Calculated properties

c-boron nitride, interstitial B, charge +1, atom: B with 1 B at 1.43 Å and 2 N at 1.43 Å, part of the defect | PBEsol ΔSCF on r²SCAN geometries (remark: such values missed their lab check, which had only other elements) | B 1s XPS chemical shift relative to the defect-free host: -0.79 eV
c-boron arsenide, substitutional C on the As site, charge -1, atom: B with 4 As at 2.06 to 2.07 Å, 4.0 Å from the defect | r²SCAN ΔSCF (remark: such values missed their lab check, which had only other elements) | B 1s XPS chemical shift relative to the defect-free host: -0.44 eV | initial-state contribution to the B 1s core-level shift relative to the perfect crystal: -0.44 eV | core-hole screening component of the boron 1s XPS chemical shift vs. the defect-free crystal: 0.00 eV
beta-silicon nitride, pair made of substitutional B on the Si site and substitutional P on the Si site, charge 0, atom: B with 4 N at 1.56 to 1.77 Å, part of the defect | HSE06 ΔSCF on r²SCAN geometries (remark: such values missed their lab check, which had only other elements) | B 1s binding energy minus that of boron substituting for silicon in charge state -1: 0.80 eV
wurtzite gallium(III) nitride in P6$_3$mc, pair made of substitutional B on the Ga site and interstitial Ga, charge +1, atom: B with 1 N at 1.27 Å and 4 Ga at 1.93 to 2.46 Å, part of the defect | r²SCAN ΔSCF (remark: such values missed their lab check, which had only other elements) | B 1s binding energy minus that of boron substituting for gallium in charge state 0: -1.10 eV | initial-state term of ΔE$_B$(B 1s) (reference: B on the Ga site, defect charge 0): -1.09 eV | core-hole screening contribution to the B 1s binding-energy shift with respect to substitutional B_Ga with charge 0: -0.01 eV
bare Ir(111), B atom (in BH; bonded to H, and to 3 Ir of the surface) of reacted BH3 (split into BH (on Ir) and 2 × H (on Ir)), coverage 0.98 per nm² | r²SCAN ΔSCF on r²SCAN+rVV10 geometries (remark: not checked against measurements; other products may be lower) | boron 1s core-electron binding energy shift (ΔCEBE) from B bonded to 3 H in gaseous BH$_3$, after addition of the work function of the surface without adsorbate: -3.84 eV | initial-state B 1s binding energy shift (vs. B bound to 3 H in gaseous BH$_3$, work function of the adsorbate-free surface added): 1.25 eV | core-hole screening part of ΔE$_B$(B 1s) relative to B coordinated by 3 H in BH$_3$(g), with the adsorbate-free work function Φ added: -5.09 eV
zinc-blende Si$_{0.5}$Ge$_{0.5}$, B in an interstitial position, an ordered alloy, charge -1, atom: B with 3 Si at 2.01 to 2.06 Å and 1 Ge at 2.06 Å, part of the defect | HSE06 ΔSCF on r²SCAN geometries (remark: such values missed their lab check, which had only other elements; one k-point can split like atoms by about 0.3 eV) | B 1s binding energy minus that of boron substituting for germanium in charge state -1: -0.66 eV
bare Si(100) slab with p(2×2) dimer buckling, B atom (bonded to 3 H, and to 2 Si of the surface) of intact adsorbed BH3, coverage 0.85 per nm² | HSE06 ΔSCF on r²SCAN+rVV10 geometries (remark: not checked against measurements; partly dissociated, with a bond stretched by over 18%) | ΔE$_B$(B 1s) relative to B bound to 3 H in BH$_3$(g): -4.32 eV
amorphous Al$_2$O$_3$ with 7.2 OH groups/nm², B atom (bonded to 3 C, and to O of the surface) of intact adsorbed BMe3, coverage 0.90 per nm² | r²SCAN ΔSCF on r²SCAN+rVV10 geometries (remark: not checked against measurements; one small patch, and a learned potential made the glass; the surface is metastable, as it has a lower form) | core-level B 1s binding-energy shift (relative to B bonded to 3 C in gaseous BMe3): -2.09 eV | initial-state part of the B 1s shift (relative to B bonded to 3 C in gaseous BMe3): -0.71 eV | final-state (screening) part of the B 1s shift (relative to B bonded to 3 C in gaseous BMe3): -1.38 eV